Within r2SCAN meta-GGA, an O atom (bonded to 2 Ga; 3.70 Å from the defect) at an O vacancy with one H 2.7 Å away (charge -1; as H on metal; the missing O was bonded to 1 In, 1 Ga and 1 Zn; the metals nearest to the vacant site are In at 1.3 Å, Ga at 1.6 Å, Zn at 2.7 Å, In at 3.1 Å and Ga at 3.4 Å) in amorphous InGaZnO4 (cooled at 270 K/ps) (remark: not checked against measurements; a learned potential made the glass; metals trap two of the electrons, and in HSE06 such forms are almost never as stable as charge +1; without the cell's charged background, about 0.2 eV higher per unit of positive charge; with the core hole its sign may differ) is found to have a ΔE_B(O 1s, initial state) with respect to the pristine-film O average of -0.25 eV and an initial-state O 1s core-level binding energy shift relative to the same atom in the defect-free structure of 0.05 eV.

An O atom (bonded to 2 In and 2 Zn; 3.58 Å from the defect) at an O vacancy with one H 2.1 Å away (charge -1; as H on metal; the missing O was bonded to 1 In and 3 Zn; the metals nearest to the vacant site are Zn at 1.6 Å, Zn at 1.9 Å, In at 2.0 Å, Zn at 2.7 Å and Zn at 3.3 Å) in amorphous 3:1:1 indium-gallium-zinc oxide was studied in r2SCAN meta-GGA (remark: not checked against measurements; a learned potential made the glass; it may ionize in a larger cell; metals trap two of the electrons, and in HSE06 such forms are almost never as stable as charge +1; without the cell's charged background, about 0.2 eV higher per unit of positive charge; with the core hole its sign may differ), where its ΔE_B(O 1s, initial state) with respect to the pristine-film O average equals 0.07 eV and its initial-state O 1s core-level binding energy shift relative to the same atom in the defect-free structure equals 0.05 eV.

Within r2SCAN meta-GGA, an O atom (bonded to 1 In, 1 Ga and 2 Zn; 3.32 Å from the defect) at an O vacancy holding one H (charge +1; as H on metal; the missing O was bonded to 2 Ga and 1 Zn; nearest metals Ga at 1.8 Å, Ga at 1.9 Å, Zn at 2.2 Å, Ga at 2.9 Å and Zn at 3.4 Å) in amorphous 1:3:2 indium-gallium-zinc oxide (remark: not checked against measurements; a learned potential made the glass; without the cell's charged background, about 0.2 eV higher per unit of positive charge; with the core hole its sign may differ) is found to have a ΔE_B(O 1s, initial state) with respect to the pristine-film O average of 0.25 eV and an initial-state O 1s core-level binding energy shift relative to the same atom in the defect-free structure of 0.10 eV.

An O atom (bonded to 1 In, 1 Ga and 1 Zn; 2.64 Å from the defect) at interstitial H (charge -1; as H on metal; nearest metals Ga at 1.6 Å, Ga at 1.8 Å, Zn at 2.8 Å, Ga at 3.1 Å and In at 3.2 Å) in amorphous 1:4:1 indium-gallium-zinc oxide was studied in r2SCAN meta-GGA (remark: not checked against measurements; a learned potential made the glass; usually not the lowest form at this charge; without the cell's charged background, about 0.2 eV higher per unit of positive charge; with the core hole its sign may differ), where its ΔE_B(O 1s, initial state) with respect to the pristine-film O average equals -0.84 eV and its initial-state O 1s core-level binding energy shift relative to the same atom in the defect-free structure equals 0.02 eV.

Within r2SCAN meta-GGA, an O atom (bonded to 1 In and 2 Zn; 2.98 Å from the defect) at interstitial H (charge -1; as H on metal; nearest metals In at 1.8 Å, Zn at 1.9 Å, Ga at 2.7 Å, Zn at 2.8 Å and In at 3.6 Å) in amorphous 2:1:2 indium-gallium-zinc oxide (remark: not checked against measurements; a learned potential made the glass; usually not the lowest form at this charge; includes a lasting rearrangement of the glass; without the cell's charged background, about 0.2 eV higher per unit of positive charge; with the core hole its sign may differ) is found to have a ΔE_B(O 1s, initial state) with respect to the pristine-film O average of 0.17 eV and an initial-state O 1s core-level binding energy shift relative to the same atom in the defect-free structure of -0.07 eV.

An O atom (bonded to 2 In and 1 Ga; 3.47 Å from the defect) at interstitial H (charge -1; as a hydroxyl; nearest metals In at 2.5 Å, In at 2.6 Å, Ga at 2.6 Å, In at 2.6 Å and In at 2.8 Å) in amorphous In-Ga-Zn oxide (In:Ga:Zn = 3:2:1) was studied in r2SCAN meta-GGA (remark: not checked against measurements; a learned potential made the glass; it may ionize in a larger cell; metals trap two of the electrons, and in HSE06 such forms are almost never as stable as charge +1; without the cell's charged background, about 0.2 eV higher per unit of positive charge; with the core hole its sign may differ), where its ΔE_B(O 1s, initial state) with respect to the pristine-film O average equals 0.10 eV and its initial-state O 1s core-level binding energy shift relative to the same atom in the defect-free structure equals 0.02 eV.

Within r2SCAN meta-GGA, an O atom (bonded to 2 Ga and 1 Zn; 3.55 Å from the defect) at interstitial H (charge +1; as a hydroxyl; nearest metals Zn at 2.3 Å, Zn at 2.4 Å, Zn at 2.4 Å, Zn at 2.6 Å and Ga at 3.6 Å) in Ga-Zn-O in the amorphous phase (Ga:Zn at. ratio 1:1) (remark: not checked against measurements; a learned potential made the glass; without the cell's charged background, about 0.2 eV higher per unit of positive charge; with the core hole its sign may differ) is found to have a ΔE_B(O 1s, initial state) with respect to the pristine-film O average of 0.05 eV and an initial-state O 1s core-level binding energy shift relative to the same atom in the defect-free structure of -0.10 eV.

Within r2SCAN meta-GGA, an O atom (bonded to 1 In, 1 Ga and 1 Zn; 2.89 Å from the defect) at an O vacancy holding two H (charge 0; as two H on metals; the missing O was bonded to 1 In and 2 Ga; nearest metals In at 1.9 Å, Ga at 2.0 Å, Ga at 2.5 Å, Ga at 3.2 Å and Ga at 3.6 Å) in amorphous 2:3:1 indium-gallium-zinc oxide (remark: not checked against measurements; a learned potential made the glass; includes a lasting rearrangement of the glass; with the core hole its sign may differ) is found to have a ΔE_B(O 1s, initial state) with respect to the pristine-film O average of 0.08 eV and an initial-state O 1s core-level binding energy shift relative to the same atom in the defect-free structure of 0.25 eV.

An O atom (bonded to 2 In and 2 Zn; 2.78 Å from the defect) at an O vacancy with one H 3.3 Å away (charge -1; as H on metal; the missing O was bonded to 3 In and 1 Zn; the metals nearest to the vacant site are In at 1.8 Å, In at 1.9 Å, In at 2.0 Å, In at 3.4 Å and In at 3.5 Å) in In-Zn-O in the amorphous phase (In:Zn at. ratio 2:1) was studied in r2SCAN meta-GGA (remark: not checked against measurements; a learned potential made the glass; metals trap two of the electrons, and in HSE06 such forms are almost never as stable as charge +1; without the cell's charged background, about 0.2 eV higher per unit of positive charge; with the core hole its sign may differ), where its ΔE_B(O 1s, initial state) with respect to the pristine-film O average equals 0.15 eV and its initial-state O 1s core-level binding energy shift relative to the same atom in the defect-free structure equals 0.27 eV.

Within r2SCAN meta-GGA, an O atom (bonded to 1 In, 1 Ga and 2 Zn; 3.16 Å from the defect) at an O vacancy holding one H (charge -1; as H on metal; the missing O was bonded to 2 In and 2 Zn; nearest metals Zn at 1.7 Å, Zn at 2.0 Å, In at 2.3 Å, In at 2.4 Å and Ga at 3.5 Å) in amorphous 5:1:3 indium-gallium-zinc oxide (remark: not checked against measurements; a learned potential made the glass; it may ionize in a larger cell; metals trap two of the electrons, and in HSE06 such forms are almost never as stable as charge +1; without the cell's charged background, about 0.2 eV higher per unit of positive charge; with the core hole its sign may differ) is found to have a ΔE_B(O 1s, initial state) with respect to the pristine-film O average of 0.72 eV and an initial-state O 1s core-level binding energy shift relative to the same atom in the defect-free structure of 0.10 eV.

An O atom (neighbours Ga at 1.87 Å (which has 4 O), Ga at 1.88 Å (4 O), Ga at 1.91 Å (4 O)) in Ga-Zn-O in the amorphous phase (Ga:Zn at. ratio 1:2) (quenched structure 3, no defects) was studied in r2SCAN meta-GGA (remark: not checked against measurements; a learned potential made the glass), where its ΔE_B(O 1s, initial state) with respect to the pristine-film O average equals 0.91 eV.

An O atom (bonded to 3 Ga; 1.82 Å from the defect) at an O vacancy (charge +2; the missing O was bonded to 3 Ga; nearest metals Ga at 1.7 Å, Ga at 2.1 Å, Ga at 2.8 Å, Ga at 3.1 Å and Ga at 3.6 Å) in Ga2O3 with an amorphous structure was studied in r2SCAN meta-GGA (remark: not checked against measurements; a learned potential made the glass; includes a lasting rearrangement of the glass; without the cell's charged background, about 0.2 eV higher per unit of positive charge; with the core hole its sign may differ), where its ΔE_B(O 1s, initial state) with respect to the pristine-film O average equals 1.47 eV and its initial-state O 1s core-level binding energy shift relative to the same atom in the defect-free structure equals 1.33 eV.